First-principles data

r²SCAN run on monoclinic ZnNa2Ge2S6 (No. 9) finished: elastic stiffness C11 = 35.4 GPa, elastic stiffness C12 = 21.4 GPa, elastic stiffness C13 = 12.7 GPa, elastic stiffness C22 = 52.8 GPa, elastic stiffness C23 = 14.9 GPa, elastic stiffness C33 = 58.8 GPa
r²SCAN+U and HSE06 run on CaLaCrMoO6 (Pc) finished: elastic stiffness C11 = 285 GPa, elastic stiffness C12 = 167 GPa, elastic stiffness C13 = 115 GPa, elastic stiffness C22 = 273 GPa, elastic stiffness C23 = 107 GPa, elastic stiffness C33 = 342 GPa
r²SCAN run on monoclinic Ti2BaO5 (No. 5) finished: elastic stiffness C46 = -15.6 GPa
r²SCAN run on monoclinic ZnCu2SiTe2Se2 (No. 5) finished: elastic stiffness C11 = 102 GPa, elastic stiffness C12 = 50.6 GPa, elastic stiffness C13 = 38.3 GPa, elastic stiffness C22 = 88.5 GPa, elastic stiffness C23 = 50.9 GPa, elastic stiffness C33 = 100 GPa
r²SCAN run on tetragonal HgCu2SiS4 (No. 121) finished: elastic stiffness C11 = 109 GPa, elastic stiffness C12 = 71.3 GPa, elastic stiffness C13 = 67.2 GPa, elastic stiffness C33 = 101 GPa, elastic stiffness C44 = 39.4 GPa, elastic stiffness C66 = 46.4 GPa
r²SCAN run on monoclinic ordered ZnGeAs1.5P0.5 (No. 5) finished: elastic stiffness C46 = 0.4 GPa
r²SCAN run on tetragonal Co5V4As5 (No. 82) finished: elastic stiffness C11 = 282 GPa, elastic stiffness C12 = 118 GPa, elastic stiffness C13 = 127 GPa, elastic stiffness C33 = 282 GPa, elastic stiffness C44 = 96.4 GPa, elastic stiffness C66 = 85.7 GPa
r²SCAN+U and PBEsol+U run on Sr3FeMoO7 (I4mm) finished: elastic stiffness C11 = 259 GPa, elastic stiffness C12 = 78.9 GPa, elastic stiffness C13 = 83.0 GPa, elastic stiffness C33 = 180 GPa, elastic stiffness C44 = 53.4 GPa, elastic stiffness C66 = 76.6 GPa
r²SCAN+U and HSE06 run on orthorhombic NiBiB3O7 (No. 39) finished: elastic stiffness C44 = 106 GPa, elastic stiffness C55 = 77.2 GPa, elastic stiffness C66 = 98.7 GPa
r²SCAN run on monoclinic WBiSbO6 (No. 5) finished: elastic stiffness C11 = 97.2 GPa, elastic stiffness C12 = 24.9 GPa, elastic stiffness C13 = 50.2 GPa, elastic stiffness C22 = 86.0 GPa, elastic stiffness C23 = 10.5 GPa, elastic stiffness C33 = 169 GPa
r²SCAN run on orthorhombic Al2PbO4 (No. 40) finished: elastic stiffness C44 = 26.1 GPa, elastic stiffness C55 = 48.2 GPa, elastic stiffness C66 = 42.3 GPa
r²SCAN run on CaO2 (Pna21) finished: elastic stiffness C44 = 45.2 GPa, elastic stiffness C55 = 50.4 GPa, elastic stiffness C66 = 71.4 GPa
r²SCAN+U and HSE06 run on monoclinic Ni5Ca6O15 (No. 4) finished: elastic stiffness C44 = 46.2 GPa, elastic stiffness C55 = 84.6 GPa, elastic stiffness C66 = 61.2 GPa, elastic stiffness C15 = -12.3 GPa, elastic stiffness C25 = -0.3 GPa, elastic stiffness C35 = -26.8 GPa
r²SCAN run on monoclinic RhGeS (No. 4) finished: elastic stiffness C44 = 76.0 GPa, elastic stiffness C55 = 77.8 GPa, elastic stiffness C66 = 89.3 GPa, elastic stiffness C15 = 12.6 GPa, elastic stiffness C25 = -17.2 GPa, elastic stiffness C35 = -25.4 GPa
r²SCAN+rVV10 and r²SCAN run on Cd2TeSe (R3m) finished: elastic stiffness C11 = 70.5 GPa, elastic stiffness C12 = 37.6 GPa, elastic stiffness C13 = 34.0 GPa, elastic stiffness C33 = 74.9 GPa, elastic stiffness C44 = 11.7 GPa, elastic stiffness C14 = -5.9 GPa
r²SCAN run on monoclinic Sn3GeO5 (No. 4) finished: elastic stiffness C11 = 74.5 GPa, elastic stiffness C12 = 25.4 GPa, elastic stiffness C13 = 12.2 GPa, elastic stiffness C22 = 55.4 GPa, elastic stiffness C23 = 17.7 GPa, elastic stiffness C33 = 101 GPa